Simulation summary

* RbTlSiSe3 (P1): HSE06 (remark: doubtful: it includes the strain energy of another functional's geometry) energy of mixing from Tl2SiSe3 and Rb2SiSe3 in the P-1 structure -4.040 meV/atom